Computed values

Crystal & Case & Method & Remark & Result \\
\hline
the reaction Al(CH3CH(CH2)CH3)2* → Al(CH3CH(CH2)CH3)* + CH3CH(CH2)CH3* on Al-terminated γ-TiAl(110) & - & optB88-vdW//rev-vdW-DF2 & the same calculation in rev-vdW-DF2 missed its lab check; no saddle, as the path falls straight to the products; the top lies below the separated reactants or products & energy barrier of the proposed pathway from the adsorbed reactant -0.02 eV \\
amorphous indium zinc oxide with an atomic In:Zn ratio of 1:3 & O atom (bonded to 1 In and 3 Zn; 2.94 Å from the defect) at an O vacancy holding one H (charge +1; as H on metal; the missing O was bonded to 2 In and 2 Zn; nearest metals Zn at 1.8 Å, Zn at 2.3 Å, In at 2.5 Å, In at 2.6 Å and Zn at 2.8 Å) & r2SCAN meta-GGA & not checked against measurements; a learned potential made the glass; without the cell's charged background, about 0.2 eV higher per unit of positive charge; with the core hole its sign may differ & ΔEB(O 1s, initial state) with respect to the pristine-film O average -0.17 eV; O 1s binding energy shift without final-state effects, relative to the same atom in the absence of the defect -0.08 eV \\